Calculated properties

compound, space group, method, γ_surf [J/m²]
Ir2Pt6BeSi3(11-23), #160, DFT-r2SCAN, 2.15
V3W6Mo2(310), #12, DFT-r2SCAN, 3.54
AgBiTi2O6(010), #26, r2SCAN+rVV10, 1.16
Y2Sc2Te3Se2S2(010), #2, DFT-r2SCAN, 0.36